- BiTiO$_3$ (Pm$\bar{3}$m), external pressure of 8 GPa: GGA-PBE density of states N(E) averaged over approximately E$_F$ ± 0.2 eV 0.451 states/eV per atom
- SrHfSe$_6$, atomically thin sheet: r²SCAN density of states N(E) averaged over approximately E$_F$ ± 0.2 eV 0.293 states/eV per atom
- IrO2 (P42/mnm): SCAN density of states N(E) averaged over approximately E$_F$ ± 0.2 eV 0.468 states/eV per atom
- MoSi$_4$C$_5$ (P3m1), +1.6% [11$\bar{2}$0] uniaxial strain: GGA-PBE density of states N(E) averaged over approximately E$_F$ ± 0.2 eV 0.154 states/eV per atom
- NaAgAs (P6$_3$/mmc): r²SCAN (remark: doubtful) density of states N(E) averaged over approximately E$_F$ ± 0.2 eV 0.415 states/eV per atom
- Be$_5$Sc (P6/mmm), biaxial ε$_∥$ = -1.5%, (0001) plane: RPBE density of states N(E) averaged over approximately E$_F$ ± 0.2 eV 0.278 states/eV per atom
- TiIrPd$_2$Si$_4$ (Pm): PW91 density of states N(E) averaged over approximately E$_F$ ± 0.2 eV 0.297 states/eV per atom
- LaB6 (Pm-3m), -0.75% uniaxial strain along [001]: PBEsol+D3(BJ) density of states N(E) averaged over approximately E$_F$ ± 0.2 eV 0.122 states/eV per atom, total energy per atom referenced to zero strain 0.916 meV per atom, uniaxial stress (tension positive) -3.850 GPa